DFT results

| crystal | symmetry | system | functional | computed energy band gap [eV] |
|---|---|---|---|---|
| Y4Zn3Al | R-3m, No. 166 | (10-10) surface, 7.2 Å slab | r2SCAN+D3(BJ) | 0.00 |
| Cs2CaI4 | I4/mmm | - | GGA-PBEsol | 3.58 |
| ScAg3Zn2 | P63/mmc, No. 194 | - | optPBE-vdW | 0.00 |
| Mg2LaAu4Zn | R-3m, No. 166 | (11-20) surface, 11.3 Å slab | HSEsol | 0.00 |